We ran r2SCAN ΔSCF on r2SCAN+rVV10 geometries on a surface Ru atom (bonded to 3 H and 9 Ru, and to N of the adsorbate; 0.2 Å above the adsorbate-free surface's top heavy atom) beside intact adsorbed (3-aminopropyl)triethoxysilane on Ru(0001), with a full layer of H in fcc hollows (coverage 0.63 per nm²) (remark: its lab check passed, but had no case like this; at best metastable, as a reacted form is lower) and found that its Ru 3d5/2 BE (vs. E$_{F}$, one-point calibration to experiment) is 279.99 eV, its E$_{B}$(Ru 3d5/2) − E$_{B}$(substrate Ru 3d5/2) is 0.00 eV, its Ru 3d5/2 XPS shift due to initial-state effects, measured from the substrate's own peak is 0.06 eV and its final-state contribution to the Ru 3d5/2 core-level shift relative to the substrate peak is -0.06 eV.